1. Se_Si at the a-Co0.50Si0.50/Si contact (plane 2, site 1, 4 Si neighbours, sample 2): r2SCAN volume expansion caused by the dopant 3.93 Å3, remaining energy difference once the dopant is removed 8e-05 eV, size of the volume change retained after the dopant is taken out 0.074 Å3
2. Σ13(134) grain boundary in copper with one carbon atom occupying interstice 1 and another replacing the host atom at the compressed site: PET-MAD (a learned potential, grain ang: 16) segregation energy normalised per defect -1.09 eV, interfacial energy of the grain boundary -0.158 J/m2, excess free volume 0.520 Å
3. B hopping along Si³⁺-N(for O)-Si⁴⁺ at a Si(001)/SiO2 interface, model A (across 28: Si-O-Si 167°) at +5.0% strain: PET-MAD (a learned potential) hop reaction energy (EFS − EIS) -0.262 eV, migration barrier 0.742 eV
4. O-covered Pd(111) under a strain of +1.5%: BEEF-vdW (Quantum ESPRESSO) O adatom adsorption energy (1/4 ML) -1.18 eV, E_ads(O) from 1/4 to 1/2 ML -0.689 eV, change in work function at a coverage of 1/4 monolayer 0.63 eV, surface-normal vibrational wavenumber of O at 1/4 ML 401 cm^-1
5. Ru(21-30) GB with S_Ru at the compressed site: PET-MAD (a learned potential) segregation energy normalised per defect -1.65 eV, excess free volume 0.548 Å
6. F2(H3SiO)Si–OSiH3 + HF: OrbMol (a learned potential, on PBE0 structures) barrier height 0.804 eV, reaction energy ΔE -0.101 eV
7. adsorbed oxygen on a single-layer Os skin on W(110) (slab strained by -3%): BEEF-vdW (Quantum ESPRESSO) O adatom adsorption energy (1/4 ML) -2.98 eV, E_ads(O) from 1/4 to 1/2 ML -1.79 eV, differential O chemisorption energy (1/2 → 1 ML) -1.86 eV, change in work function at a coverage of 1/4 monolayer 0.00 eV, surface-normal vibrational wavenumber of O at 1/4 ML 476 cm^-1
8. O on Ni/Cu/Ni(111) (ε = +3.5%): the mean of r2SCAN and BEEF-vdW O adatom adsorption energy (1/4 ML) -2.75 eV, E_ads(O) from 1/4 to 1/2 ML -1.84 eV, differential O chemisorption energy (1/2 → 1 ML) -0.3 eV, surface-normal vibrational wavenumber of O at 1/4 ML 472 cm^-1, surface–subsurface layer swap energy with adsorbed O 0.39 eV per atom
9. (10-15) GB in Ru with Cl inserted in interstice 1: PET-MAD (a learned potential) segregation energy normalised per defect -1.43 eV, interfacial energy of the grain boundary 0.976 J/m2, excess free volume 0.596 Å
10. O-covered Ir(111) under a strain of +1%: HSE06 (our DFT code, free layers: 2, k points: 12, layers: 6) O adatom adsorption energy (1/4 ML) -1.66 eV, change in work function at a coverage of 1/4 monolayer 0.32 eV
11. Si(III)–NH–Ge migration path of Ge at the Si(110)–SiO2 boundary (structure C, bridging O replaced by NH and Si(IV) by Ge, across site 3, Si–O–Si = 130°, -2.5% strain): PET-MAD (a learned potential) formation energy with the atom's chemical potential taken in crystalline Si 4.31 eV, hop reaction energy (EFS − EIS) -1.51 eV
12. a Σ5(210) grain boundary in Rh with S in hole 1 and F in hole 2: PET-MAD (a learned potential) segregation energy normalised per defect -1.82 eV, interfacial energy of the grain boundary -2.24 J/m2, excess free volume 1.64 Å
13. substitutional C on Si site 1 (6 Ti and 2 Si neighbors) in the film of the amorphous Ti0.50Si0.50/Si contact (sample 11): a tunnelling model on r2SCAN (VASP, relaxed) log₁₀[ρc/(Ω cm²)] -9.21
14. wide sample 7 of the contact of amorphous Ti0.50(Si,Ge)0.50 on Si0.5Ge0.5 with Ge replaced by B at plane 3, site 5 (2 Ge and 2 Si neighbours): r2SCAN volume expansion caused by the dopant -12.5 Å3, remaining energy difference once the dopant is removed 0.00099 eV, size of the volume change retained after the dopant is taken out 0.24 Å3
15. S-doped Cu Σ3(111) GB (substitution at the open site): PET-MAD (a learned potential) segregation energy normalised per defect 0.794 eV, interfacial energy of the grain boundary 2.33 J/m2, excess free volume 2.62 Å
16. atom of oxygen moving along Si(0)–Si(II)–O at the model B (001) Si–SiO2 interface (entry 32, 2.38 Å Si–Si bond, 143° Si–O–Si angle) strained by +4.0%: PET-MAD (a learned potential) hop reaction energy (EFS − EIS) 5.22 eV, migration barrier 5.32 eV
17. O-covered Ta(110) under a strain of -3.5%: r2SCAN (our DFT code, free layers: 2, k points: 12, layers: 4, spin orbit: False, vacuum ang: 18) O adatom adsorption energy (1/4 ML) -5.08 eV, change in work function at a coverage of 1/4 monolayer -0.46 eV
18. a Σ13(510) grain boundary in Mo with its tight atom taken out, in a 2-fold cell: LDA (CP2K, on a learned potential's structure) GB resistance-area product (RA) 0.8237 fΩ m²
19. P substituting for Ge in the amorphous layer at the Ti0.50(Si,Ge)0.50/Si0.5Ge0.5 interface (site 6, coordinated by 7 Ti, 1 Ge and 1 Si, sample 4): a tunnelling model on r2SCAN (VASP, unrelaxed) log₁₀[ρc/(Ω cm²)] -9.02
20. insertion of InH into the H3Si–Cl bond: OrbMol (a learned potential, on PBE0 structures) energy of the insertion transition state relative to the free reactants 76.63 kJ/mol, overall reaction energy -64.05 kJ/mol
21. Σ13(320) grain boundary in molybdenum with interstitial sulfur at site 2, the host atom at the roomy site removed and the one at the compressed site replaced by sulfur: PET-MAD (a learned potential) segregation energy normalised per defect -2.28 eV, excess free volume 0.895 Å
22. chemisorbed oxygen on W(110) dosed at 350 K with 3 L of O2: kinetic Monte Carlo on PET-MAD (a learned potential) oxygen coverage 0.55 ML
23. oxygen on a monolayer of Ir on Ru on Ir(111) at -3.8% strain: r2SCAN (VASP, free layers: 2, k points: 12, layers: 4, spin orbit: False) O adatom adsorption energy (1/4 ML) -1.35 eV, E_ads(O) from 1/4 to 1/2 ML -0.945 eV, change in work function at a coverage of 1/4 monolayer 0.34 eV, surface-normal vibrational wavenumber of O at 1/4 ML 534 cm^-1
24. a Σ17(530) grain boundary in Cu, second form, with O in hole 1: PET-MAD (a learned potential) segregation energy normalised per defect -0.957 eV, interfacial energy of the grain boundary 0.864 J/m2, excess free volume 0.573 Å